Simulation summary

| crystal | space group | case | functional | remark | result |
|---|---|---|---|---|---|
| TiAl3-type Pd3In | I4/mmm | Ga_{In} defect, sublattice concentration 1/8 | DFT-r2SCAN | doubtful: the average over energy may be far from the value at the Fermi level itself, and can even change the other way | DOS within ~0.4 eV of E_F 0.475 states/eV per atom |
| Rh2NiAl3 | P4/mmm | - | optB88-vdW | - | DOS within ~0.4 eV of E_F 0.400 states/eV per atom |
| MgScGa | Pnma | (100) facet, 13.0-Å-thick slab | DFT-r2SCAN | - | DOS within ~0.2 eV of E_F 0.476 states/eV per atom |
| ZrTaSe2Te2 | P-3m1 | Nb substituting for Ta, 8.33% Nb | r²SCAN+D3(BJ) | doubtful: the cells may differ in a second way, such as a distortion that only some of them made, so their differences needn't come from the stated change | DOS within ~0.4 eV of E_F 0.372 states/eV per atom |
| Sc5In2Al | I4/mmm | - | DFT-PBEsol | - | wavenumber of the lowest-lying optical phonon at the Brillouin zone centre (negative if imaginary) 113.2 cm-1 |
| Mg8Ni5PdCu2 | P2/m | - | MACE-MPA-0 (machine-learned potential) | - | G_VRH 32.51 GPa; Young's modulus (Voigt–Reuss–Hill average) 85.85 GPa; frequency of the highest optical mode at Γ in the computed cell 284.8 cm-1; mixing energy relative to Mg4Pd3Cu and Mg4Ni3Cu in the R-3m structure 3.997 meV per atom; Poisson's ratio ν_H in the Hill approximation 0.320; longitudinal sound speed in the polycrystalline material 4.935 km s⁻¹ |
| SrRuSi2 | - | (010)-oriented film, thickness t ≈ 8 Å (ordered-cell indices), Fe substitution at the outermost Ru sites | DFT-r2SCAN | - | DOS within ~0.2 eV of E_F 0.394 states/eV per atom; electron spin polarization in an energy window around E_F 1.77 %; maximum local spin moment 2.309 Bohr magnetons |
| Zr3Co2In3 | P31m | V_{In}^{0} defect, vs. pure elements, 24 atoms/cell | DFT-r2SCAN | - | E_f 2.4 eV |
| RbMgCl3 | Pm-3m | Pb substituting for Mg, 1 in 7 | r²SCAN+rVV10 | - | computed largest energy gap near the Fermi level 5.096 eV; computed electronic gap between occupied and empty levels 5.096 eV |
| Cu3SbTe4 | Pmn21 | - | PET-MAD-S 1.6 (machine-learned potential) | - | wavenumber of the lowest-lying optical phonon at the Brillouin zone centre (negative if imaginary) 31.14 cm-1 |
| LaCo2BP | I4mm | V_{P}^{0} defect, vs. pure elements, 25 atoms/cell | r²SCAN+rVV10 | - | E_f 3.9 eV |
| Cd4HgSe2Te3 | Cm | - | DFT-HSE06 | - | computed largest energy gap near the Fermi level 0.723 eV; computed electronic gap between occupied and empty levels 0.723 eV |
| MgPb2S2Se | P-3m1 | - | DFT-PBEsol | - | bulk modulus B 62 GPa |
| Nb6SnWS16 | Pm | - | rev-vdW-DF2 | doubtful: the average over energy may be far from the value at the Fermi level itself, and can even change the other way | DOS within ~0.4 eV of E_F 0.647 states/eV per atom |
| 2H-tantalum diselenide | - | Te_{Ta} defect, sublattice concentration 1/8 | optB88-vdW | doubtful: it includes the strain energy of another functional's geometry | substitution energy E_sub 3.7 eV |
| La3RuTe | C2/m | - | DFT-HSE06 | - | computed bandgap 0.0 eV |
| CuZn8 | I4/mmm | Mg substituting for Zn (next to 2 Cu and 10 Zn), 1 in 24 | DFT-HSE06 | - | substitution energy E_sub -0.1 eV |
| Ba2Ag2NiO2Se2 | I4/mmm | As_{Se} defect, sublattice concentration 1/8 | DFT-HSE06 | doubtful: it includes the strain energy of another functional's geometry | substitution energy E_sub 2.0 eV |
| Ba2AgO4 | I4/mmm | - | r²SCAN+rVV10 | - | DOS within ~0.2 eV of E_F 0.124 states/eV per atom |
| YGe3 | Cmcm | (100) facet, 10.0-Å-thick slab | DFT-r2SCAN | - | surface energy γ 1.3 J/m^2 |
| Zr2ZnSi | Amm2 | (010) facet, 5.7-Å-thick slab | r²SCAN+D3(BJ) | - | DOS within ~0.2 eV of E_F 0.914 states/eV per atom |
| Ti6Ir5 | Cmmm | (010) facet, 6.3-Å-thick slab | DFT-r2SCAN | - | surface energy γ 2.0 J/m^2 |
| Ca3Ni2Ga4 | C2/m | (010) facet, 6.4-Å-thick slab | DFT-r2SCAN | - | mean NN distance 2.531 Å; slab thickness between the outermost nuclei 5.047 Å; smallest interatomic separation 2.263 Å |
| RuCo3 | P-6m2 | (11-20) facet, 5.1-Å-thick slab | HISS | doubtful | vacuum work function 4.4 eV |